r2SCAN gives Ti$_2$VCN$_2$ (P-3m1, no. 164) (+1.6% uniaxial strain along [0001]) (remark: doubtful) a density of states within about 0.2 eV of the Fermi level of 0.475 states/eV per atom.

PBE gives Pt$_2$Pb$_7$Sn (Cm, no. 8) (remark: doubtful: the k-mesh, or the interpolation on it, may be too coarse) a density of states within about 0.2 eV of the Fermi level of 0.532 states/eV per atom.

vdW-DF gives CdNiTe$_2$ (R-3m, no. 166) a density of states within about 0.2 eV of the Fermi level of 0.644 states/eV per atom and a mean Fermi velocity of 4.976 10⁵ m/s.

LDA+SOC predicts that HfNbN$_2$ (P-6m2, no. 187) has a density of states within about 0.2 eV of the Fermi level of 0.344 states/eV per atom and a mean Fermi velocity of 4.540 10⁵ m/s.

PBE predicts that GeZnO$_2$ (P-4m2, no. 115) (on the lattice of CdZnO2) (remark: doubtful) has a density of states within about 0.2 eV of the Fermi level of 0.021 states/eV per atom.

PBE gives TaSiC$_2$ (P6$_3$mc, no. 186) (+1.5% uniaxial strain along [1-100]) a density of states within about 0.2 eV of the Fermi level of 0.362 states/eV per atom, an energy relative to the unstrained cell of 2.764 meV/atom and a uniaxial stress, positive in tension of 4.817 GPa.

PBE gives HfMoN$_2$ (P-3m1, no. 164) (+1.5% biaxial strain in the (0001) plane) (remark: doubtful) a density of states within about 0.2 eV of the Fermi level of 0.330 states/eV per atom and a mean Fermi velocity of 3.380 10⁵ m/s.

WC predicts that CaCu5 (P6/mmm) has a density of states within about 0.2 eV of the Fermi level of 0.404 states/eV per atom.